oxygen interstitial (O_i) in a-In-Ga-Zn-O with In:Ga:Zn = 5:1:6, at a site where it rests at charge 0 as a peroxide ion, with O bonded to In at 2.17 Å, Zn at 2.21 Å, In at 2.55 Å, and O bonded to In at 2.13 Å, In at 2.38 Å, In at 2.41 Å, Fermi level at the conduction band minimum, against ½O2
functional: HISS
remark: a learned potential made the glass; not checked against measurements, and a related check on crystals missed; one site in one model
formation energy in charge state 0: 0.46 eV
formation energy in charge state -2: -1.30 eV

reaction Al(CH3)2Cl* + ScBr3* → Al(CH3)2BrCl* + ScBr2* on the Al/Sc-terminated Al3Sc(111) surface
functional: r²SCAN+rVV10//rev-vdW-DF2
remark: the same calculation in rev-vdW-DF2 missed its lab check; a lower path, on which other bonds change too, may exist; only an estimate, as no saddle converged
activation barrier from reactants adsorbed at infinite separation: 1.46 eV

amorphous In-Ga-Zn oxide (In:Ga:Zn = 2:3:1), Zn atom (neighbours O at 1.93, 1.95, 1.95 and 2.29 Å; H at 1.75 Å; nearest metal Ga at 2.88 Å; 1.75 Å from the defect) at interstitial H (charge 0; as H on metal; nearest metals Zn at 1.8 Å, Ga at 2.2 Å, In at 2.5 Å, Ga at 3.2 Å and Ga at 3.4 Å)
functional: HSE06 on r²SCAN geometries
remark: a learned potential made the glass; the structure isn't a minimum in HSE06; this form is never the stable one in HSE06
l = 0 component of the spin population in the atom's PAW augmentation sphere: -0.008 electrons
p-electron spin moment of the atom within its PAW sphere: 0.004 electrons
net spin of d character in the atom's projector augmented-wave sphere: 0.040 electrons

a-InGaZnO4 at a low density of 5.24 g/cm³, O atom (bonded to 1 In, 1 Ga and 1 Zn; 3.71 Å from the defect) at an O vacancy holding one H (charge +1; as H on metal; the missing O was bonded to 1 In, 1 Ga and 1 Zn; nearest metals In at 2.1 Å, Zn at 2.4 Å, Ga at 3.3 Å, In at 3.5 Å and Zn at 3.7 Å)
functional: r2SCAN meta-GGA
remark: not checked against measurements; a learned potential made the glass; includes a lasting rearrangement of the glass; without the cell's charged background, about 0.2 eV higher per unit of positive charge; with the core hole its sign may differ
initial-state O 1s core-level binding energy shift relative to the O average in the defect-free film: 0.08 eV
ΔE_B(O 1s, initial state) with respect to the same site in the defect-free cell: 0.02 eV

Ru/Al interphase boundary with (0001)_hcp and (111)_fcc contact planes, layers bottom-up, max. strain 2.2%, close-packed directions parallel
functional: PBEsol + Landauer transport
remark: the same calculation in r2SCAN missed its lab check; an idealized interface
Sharvin-corrected specific resistance: 1.12 fΩ m²
mean electron reflection probability for incidence from the lower Ru: 65.4 %
mean electron reflection probability for incidence from the upper Al: 62.4 %
Landauer conductance per unit cross-sectional area: 0.5721 ×10¹⁵ S/m²

distorted, bare (100) slab of cubic TaN, C atom (bonded to O and Mo, and to 2 Ta of the surface; one of 2 alike) of intact adsorbed Mo(CO)6, surface coverage 0.65 nm⁻²
functional: RPBE ΔSCF on r²SCAN+rVV10 geometries
remark: not checked against measurements; the thin slab distorts; the surface is metastable, as it has a lower form; the slab is probably too thin, so it may be 0.4 eV off
C 1s core-level shift (work function of the adsorbate-free surface added) with respect to C bound to O and Mo in gaseous molybdenum hexacarbonyl: -5.51 eV

the reaction CHCHCHCHC* + O* → CCHCHCHC* + OH* on Ir(211)
functional: RPBE//rev-vdW-DF2
remark: not checked against measurements
surface reaction energy ΔE, each adsorbate in its own cell: 0.20 eV

gaseous AlMe(acac), name: (acetylacetonato)(methyl)aluminium
functional: B2GP-PLYP-D3(BJ)//ωB97X-D3(BJ)
remark: not checked against measurements
IP_vert: 6.05 eV
adiabatic IP: 4.84 eV
vertical electron affinity: 0.28 eV

gas-phase reaction [CoBr2]2 → 2 CoBr2
functional: r²SCAN-D4//PBE0-D3(BJ)
remark: not checked against measurements; a ground state's spin is unsure
enthalpy of dissociation at 298 K: 124.7 kJ mol⁻¹

zero-bias junction of FE ZrO2(001) (Pca2_1) with N-terminated MoN(0001) on both sides, film: 8 cation layers, single domain, electrodes: NiAs-type MoN strained to film, interfaces: abrupt, polarization reference: cubic fluorite
functional: PBEsol in Quantum ESPRESSO on r²SCAN+rVV10 geometries
remark: not checked against measurements; the electrode is strained by up to 7.6%; an electrode reconstructed
E_⊥ in the film (normal to the film plane, negative if opposing P): 8.1 MV/cm

zinc-blende InAs (space group F-43m), Ge on In's site, charge +1, no free-carrier scattering, 1e20 defects/cm³, 300 K, relaxation-time approximation
functional: PBEsol (partly with r²SCAN force constants) + T-matrix and Boltzmann transport
remark: the same calculation in r2SCAN missed its lab check on dopants that give free carriers; the defect's scattering is probably a little low; the host's gap nearly or wholly closes in this functional
cut-off frequency below which phonon modes account for 50% of the lattice heat conduction: 0.94 THz
phonon mean free path at 50% cumulative thermal conductivity: 340 nm

bare anatase TiO2(101), ordered monolayer of the amine C10H6F17N (R-NH2 → RNH2*, R = 1H,1H,2H,2H-perfluorodecyl), 2.07 molecules per nm², 2 per cell
functional: rev-vdW-DF2
remark: this kind of calculation missed its lab check
SAM thickness (uncoated surface's top atom to molecules' top atom, H atoms excluded): 8.8 Å